Calculated properties

crystal & space group & case & theory & lattice parameter a [Å] & unit cell dimension b [Å] & c lattice constant [Å] & average of the 4 shortest interatomic distances from the doping site [Å] & relative change in volume per atom [%] \\
\hline
In5P3As2 & C2 & Pb substituting for In (site 3 of 3), 1 in 20 & DFT-r2SCAN & 13.44 & 6.012 & 9.500 & 2.734 & 1.275 \\